DFT results

## CaPd3P (P4/nmm)
r2SCAN meta-GGA results
reflectivity for light of wavelength 450 nm: 51 %
reflectivity for light of wavelength 550 nm: 52 %
reflectivity for light of wavelength 633 nm: 49 %
reflectivity for light of wavelength 650 nm: 50 %

## Mn2YGeN (#63)
r2SCAN meta-GGA results
Y 4d partial density of states at the Fermi level per eV per Y atom: 0.28
Mn 3d partial density of states at the Fermi level per eV per Mn atom: 0.58
Ge 4s partial density of states at the Fermi level per eV per Ge atom: 0.029
Ge 4p partial density of states at the Fermi level per eV per Ge atom: 0.23
N 2p partial density of states at the Fermi level per eV per N atom: 0.074